First-principles data

[r2SCAN+rVV10] Ca3Mg2Ag (C2/m, monoclinic), neutral Mg_Ca (next to 3 Ag, 6 Ca and 5 Mg), supercell of 36 atoms: average DOS within approximately ±0.4 eV of the Fermi level = 0.706 states/eV per atom
[r2SCAN+SOC] Sc2Te (I4/mmm, tetragonal), W_Sc (5-fold site), substituted fraction x = 1/20: average DOS within approximately ±0.4 eV of the Fermi level = 0.873 states/eV per atom
[vdW-DF2] SrGaSi (I41md): average DOS within approximately ±0.4 eV of the Fermi level = 0.444 states/eV per atom
[GGA-PBEsol] Ba3Au8Sn3 (C2/m, monoclinic): average DOS within approximately ±0.4 eV of the Fermi level = 0.411 states/eV per atom, Voigt–Reuss–Hill shear modulus = 23.16 GPa, E_VRH = 62.38 GPa, ν (Hill average) = 0.347
[HSE06] ScHfZr6 (P-6m2, hexagonal), Mo_Zr (site 1 of 2), substituted fraction x = 1/18: average DOS within approximately ±0.4 eV of the Fermi level = 0.638 states/eV per atom
[GGA-PBEsol] Hf2Ti3Al2C3 (R3m, rhombohedral), B_C (next to 6 Hf), substituted fraction x = 1/12: average DOS within approximately ±0.4 eV of the Fermi level = 0.361 states/eV per atom
[HISS] D011 nickel trialuminide, Pt_Ni, substituted fraction x = 1/8: average DOS within approximately ±0.4 eV of the Fermi level = 0.216 states/eV per atom
[HSE06] barium ferroniobate (Ba2FeNbO6) (P4/mmm, tetragonal), neutral Vac_Fe, supercell of 40 atoms (remark: not the ground state): average DOS within approximately ±0.4 eV of the Fermi level = 0.036 states/eV per atom, spin polarisation near the Fermi level = 74.55 %, net spin magnetization integrated over the cell = 12 μ_B, max. atomic spin moment m_s = 3.788 μ_B